First-principles data

Calculations on Hf4O5 in I4/m with DFT-r2SCAN yield an electronic DOS in a window of about ±0.2 eV centered on the Fermi energy of 0.296 states/eV per atom.